{"formula": "Ir-Al compound IrAl", "sg": "Pm-3m", "case": "Mn-on-Al substitution", "xc": "r2SCAN", "QTAIM atomic charge q(Mn) [e]": 0.96, "Mn magnetic moment [μB]": 3.84, "relaxation volume ΔV_rel [Å^3]": 1.3, "shortest Mn-Ir interatomic distance [Å]": 2.63, "shortest Mn-Al interatomic distance [Å]": 2.97}
{"formula": "TiSi2 (titanium silicide)", "sg": "Cmcm", "case": "Mn interstitial", "xc": "r2SCAN", "QTAIM atomic charge q(Mn) [e]": -1.21, "Mn magnetic moment [μB]": 0, "relaxation volume ΔV_rel [Å^3]": 16.9, "shortest Mn-Si interatomic distance [Å]": 2.14, "shortest Mn-Ti interatomic distance [Å]": 2.70}